Calculated properties

We ran r2SCAN ΔSCF on r2SCAN+rVV10 geometries on a surface Co atom (bonded to 7 Si, and to Hf of the adsorbate; 0.6 Å below the adsorbate-free surface's top heavy atom; one of 3 alike) beside intact adsorbed HfCp(NMe2)3 on bare CoSi2(111), ending in a Si-Co-Si trilayer (coverage 0.91 per nm²) (remark: its lab check passed, but had no case like this; partly dissociated, with a bond stretched by over 18%; its calibration, in a metal, may not carry over) and found that its Co 2p3/2 binding energy (referenced to the Fermi level, calibrated to one measured line) is 778.40 eV.
We ran r2SCAN ΔSCF on r2SCAN+rVV10 geometries on a surface Co atom (bonded to 9 Co, and to Cl and W of the adsorbate; 0.2 Å above the adsorbate-free surface's top heavy atom; one of 3 alike) beside intact adsorbed WCl5 on Co(0001) (clean surface) (surface coverage 1.19 nm⁻²) (remark: its lab check passed, but had no case like this; its calibration, in a metal, may not carry over; about the mean of a spin-split line) and found that its Co 2p3/2 binding energy (referenced to the Fermi level, calibrated to one measured line) is 778.28 eV.